Calculated properties

Calculations on acetic acid adsorbed on β-Si3N4(0001) with 6.0 Cl and 6.0 NH per nm² (intact molecule, surface coverage 0.67 nm^-2) with r2SCAN+rVV10 yield a surface distortion energy of 0.01 eV, an adsorbate distortion energy of 0.00 eV, an adsorbate-surface interaction energy E_int at the adsorbed geometry of -0.31 eV and a ΔE_c,nl on adsorption (nonlocal dispersion term) of -0.17 eV.

With r2SCAN meta-GGA, we obtain for an O atom (bonded to 2 Ga and 1 Zn; to 2 Ga without the defect; 3.13 Å from the defect) at interstitial H (charge -1; as H on metal; nearest metals Zn at 1.7 Å, Ga at 1.7 Å, Ga at 3.2 Å, Ga at 3.3 Å and Ga at 3.4 Å) in amorphous Ga-Zn oxide (Ga:Zn = 2:1) (remark: such values missed their lab check; a learned potential made the glass; usually not the lowest form at this charge; includes a lasting rearrangement of the glass) a ¹⁷O C_Q of 5.26 MHz and a quadrupolar asymmetry parameter η_Q of 0.23.